Calculated properties

BaZn3V2O8(OH)2 (space group R-3m), electrons / r2SCAN+SOC / thermopower at 900 K for a doping level of 1e+18 cm⁻³ -804 μV K⁻¹ / thermopower at 900 K for a doping level of 1e+19 cm⁻³ -606 μV K⁻¹ / thermopower at 900 K for a doping level of 1e+20 cm⁻³ -407 μV K⁻¹ / thermopower at 900 K for a doping level of 1e+21 cm⁻³ -208 μV K⁻¹
Li4Sr3Ge2N6 (space group C2/m, no. 12), electrons / HSE06+SOC / highest power factor normalised by the relaxation time at room temperature 9.4 ×10¹⁰ W/(m K² s) / highest power factor normalised by the relaxation time at 600 K 27 ×10¹⁰ W/(m K² s) / highest power factor normalised by the relaxation time at 900 K 44 ×10¹⁰ W/(m K² s)
Zr7As4 (space group C2/m, no. 12) / PBEsol / electron-phonon resistivity at 300 K 120.0 uOhm cm
WFeSi (space group F-43m), at 600 K / r²SCAN / median free path of the heat carriers 58 nm / v_median of heat-carrying phonons 3.3 km/s / median lifetime of heat-carrying phonons 15 ps